Task: estimate the r2SCAN+rVV10 result for acetylacetone (enol) adsorbed on bare hexagonal La2O3(0001) (associative (non-dissociative) adsorption at 0.83 nm⁻²) (remark: at best metastable, as a reacted form is lower in r2SCAN+rVV10).
Answer: adsorbate net charge from Bader analysis -0.25 e and change in vacuum level on adsorption 0.12 eV

Q: What does rev-vdW-DF2 give for cyclic C(CF$_{3}$)CHC(CF$_{3}$)OSiHO adsorbed on the Ir(111) surface?
A: The q$_{ads}$ (Bader) is 0.21 e, the work function change upon adsorption at one adsorbate per 1.61 nm² is 0.09 eV and the highest harmonic vibrational frequency of the adsorbate is 3003 cm-1.